{"formula": "gas-phase dissociative electron attachment e⁻ + HfH(NMe2)2 → HfH(NMe2)⁻ + NMe2", "xc": "r²SCAN-D4//ωB97X-D3(BJ)", "remark": "not checked against measurements", "thermochemical onset at 0 K [eV]": 3.77}
{"formula": "electron ionization of gaseous CoF₂(OH) with neutral loss of CoF₂ to leave OH⁺ and 2 free electrons", "xc": "ωB97M-V//ωB97X-D3(BJ)", "remark": "not checked against measurements", "thermochemical onset at 0 K [eV]": 14.98}
{"formula": "gas-phase ion-pair formation e⁻ + Rh(dmae)2 → Rh(dmae)⁻ + dmae⁺ (rearranged) + e⁻", "case": "dmae: 2-dimethylaminoethoxo", "xc": "ωB97M-V//ωB97X-D3(BJ)", "remark": "not checked against measurements; a ground state's spin is unsure", "thermochemical onset at 0 K [eV]": 9.31}
{"formula": "electron-induced loss of a singly charged chlorine cation from gas-phase C₂H₃Cl leaving neutral C₂H₃ and 2 free electrons", "case": "parent molecule: chloroethylene", "xc": "PBE0-D3(BJ)//ωB97X-D3(BJ)", "thermochemical onset at 0 K [eV]": 17.01}
{"formula": "gas-phase dissociative ionization e⁻ + TiCp(NH2)2 → Ti(NH2)2⁺ + Cp + 2 e⁻", "xc": "B2GP-PLYP-D3(BJ)//ωB97X-D3(BJ)", "remark": "not checked against measurements", "thermochemical onset at 0 K [eV]": 10.69}
{"formula": "gas-phase dissociative electron attachment e⁻ + Ni(EtCp)H → Ni(EtCp)⁻ + H", "xc": "r²SCAN-D4//ωB97X-D3(BJ)", "remark": "not checked against measurements; a ground state's spin is unsure", "thermochemical onset at 0 K [eV]": 2.33}
{"formula": "gas-phase dissociative electron attachment e⁻ + AcOnBu → CH3CH2CH2CH2O + CH3CO⁻", "case": "parent molecule: butyl acetate", "xc": "r²SCAN-D4//ωB97X-D3(BJ)", "remark": "not checked against measurements", "thermochemical onset at 0 K [eV]": 3.72}
{"formula": "gas-phase dissociative ionization e⁻ + MeCN → CMe + N⁺ + 2 e⁻", "case": "parent molecule: acetonitrile", "xc": "ωB97M-V//ωB97X-D3(BJ)", "thermochemical onset at 0 K [eV]": 23.74}
{"formula": "O⁻ formation from gaseous CrO₂Cl₂ by electron-induced ion-pair dissociation, leaving CrOCl₂⁺", "xc": "PBE0-D3(BJ)//ωB97X-D3(BJ)", "remark": "not checked against measurements; the double hybrid and the other functionals disagree", "thermochemical onset at 0 K [eV]": 12.73}
{"formula": "the gas-phase dissociative electron attachment e⁻ + S(OMe)2 → S(OMe) + OCH3⁻", "xc": "CCSD(T)//ωB97X-D3(BJ)", "remark": "not checked against measurements", "thermochemical onset at 0 K [eV]": 1.21}
{"formula": "Cl⁻ formation from gaseous RuHCl₂ by electron-induced ion-pair dissociation, leaving RuHCl⁺", "xc": "B2GP-PLYP-D3(BJ)//ωB97X-D3(BJ)", "remark": "not checked against measurements", "thermochemical onset at 0 K [eV]": 8.77}
{"formula": "gas-phase dissociative ionization e⁻ + MgCp(NCO) → Mg(NCO)⁺ + Cp + 2 e⁻", "xc": "r²SCAN-D4//ωB97X-D3(BJ)", "remark": "not checked against measurements", "thermochemical onset at 0 K [eV]": 11.28}